[r2SCAN-D4//ωB97X-D3(BJ)] ZrO + I⁺ + 2e⁻ channel in the electron ionization of gas-phase ZrOI (remark: not checked against measurements; includes a large, rough spin-orbit shift; a ground state's spin is unsure): thermochemical threshold energy at 0 K = 13.91 eV
[CCSD(T)//ωB97X-D3(BJ)] the gas-phase ion-pair formation e⁻ + CFClI → CClI⁺ + F⁻ + e⁻ (remark: not checked against measurements): thermochemical threshold energy at 0 K = 9.42 eV